First-principles data

compound; space group; case; theory; remark; result
Al; Fm-3m; cleavage through a sheet of interstitial O in the (111) plane, 3.63 O per nm² or 1 per 4 primitive cells of the plane, neutral cell, cut between atomic planes 2.30 Å apart, with O in the crystal before cleaving; r2SCAN meta-GGA; estimated from the stress that remains; elongation along the sheet normal 0.28 Å
cleavage of adsorbed SiH2Cl2 to adsorbed SiHCl2 plus adsorbed H on Ru/Si-terminated CsCl-type RuSi(110) precovered to 16.5 Ru per nm²; -; 0.97 nm² cell; optB88-vdW//rev-vdW-DF2; "the same calculation in rev-vdW-DF2 missed its lab check on clean surfaces' barriers; the surface itself rearranges; the program warned about an electronic state; no saddle was found on the path; further bonds break past the saddle"; peak energy of the proposed reaction pathway with respect to the gaseous reactant -0.69 eV
free-standing rutile (P42/mnm) GeO2(110) slab with 6 cation layers; -; 2×1 cell, bare, doped with 2 N for O and 1 O vacancy per 36 Å² cell, dopants in the middle layers; r²SCAN+rVV10; not checked against measurements; "energy of solution of nitrogen from NH3, releasing H2O 2.672 eV per N; doping-induced change in vacuum-level offset (absolute value) 0.01 eV"
gas-phase oxidative addition of N2H4 to Ru(tmm)(CO)2 to give Ru(NH2)2(tmm)(CO)2; -; tmm: trimethylenemethane; PBE0-D3(BJ)//ωB97X-D3(BJ); "the same calculation in ωB97M-V missed its lab check on transition metals' reaction enthalpies; a species has a lower, rearranged form; the path may end in a higher isomer of the product"; ΔHr(T = 298 K) 36.9 kJ mol⁻¹